First-principles data

TiZrN₂Cl₂ in P2₁/m by r²SCAN+rVV10 => calculated density 3.62 g/cm³, decomposition energy (negative if stable) 44 meV per atom, crystal binding energy relative to isolated atoms 5.84 eV atom⁻¹
LuCu2ScS4 in Pmc21 by DFT-HSE06 => calculated minimum direct energy gap 2.00 eV